Simulation summary

| crystal | case | theory | remark | result |
|---|---|---|---|---|
| the gas-phase dissociative electron attachment e⁻ + GeF2Br → GeFBr⁻ + F | - | ωB97M-V//ωB97X-D3(BJ) | not checked against measurements | thermodynamic threshold energy at 0 K 1.84 eV |
| hydroxylated α-quartz SiO2(0001) (9.7 geminal silanols/nm²) | etch step (*O)2SiF2 + SF4(g) → (*O)SiF3 + *OSF3 (SF4 breaking the Si-O back bond), computational cell spanning 1.44 nm² in the surface plane | HSE06-D3(BJ)//r2SCAN+rVV10 with a ωB97M-V cluster correction | r2SCAN+rVV10 missed its lab check on barriers | forward barrier from the adsorbed state 2.46 eV; ΔETS vs. isolated reactants 1.97 eV; ΔE‡_rev 0.36 eV |